Computed values

Calculations on the reaction O-AlMe2* + H2O → O-AlMe(OH)* + CH4 (co-reactant's ligand exchange; following O-H* + AlMe3 → O-AlMe2* + CH4; the grafted Al is bonded to one O and one OH of the surface) on hydroxylated hexagonal La2O3(0001), with 10.0 OH per nm² (1.20 nm² cell) with transition-state theory on RPBE//r²SCAN+rVV10 (remark: r2SCAN+rVV10 missed its lab check on barriers; a higher saddle may lie on the way; the barrier may be largely the molecule's release from another site) yield a log rate (base 10, s⁻¹ per free site) with the gas at 1 Torr as the initial state, at 200 °C of -6.8, a log rate (base 10, s⁻¹ per free site) with the gas at 1 Torr as the initial state, at 300 °C of -5.3, a log rate (base 10, s⁻¹ per free site) with the gas at 1 Torr as the initial state, at 400 °C of -4.2, a base-10 logarithm of the rate constant (s⁻¹) at 100 °C, with the adsorbed state as the initial state of -2.2, a base-10 logarithm of the rate constant (s⁻¹) at 200 °C, with the adsorbed state as the initial state of 1.0 and a base-10 logarithm of the rate constant (s⁻¹) at 300 °C, with the adsorbed state as the initial state of 3.1.
Calculations on the In_Ga-Zn_Ga complex in wurtzite GaN (space group P63mc, #186) (charge 0, spin 1/2, about Cs symmetry, nucleus: N with 3 Ga at 1.94 to 1.95 Å and 1 Zn at 2.13 Å, with the most spin) with HSE06 yield a l = 1 component of the spin population in the atom's PAW sphere of 0.314 electrons.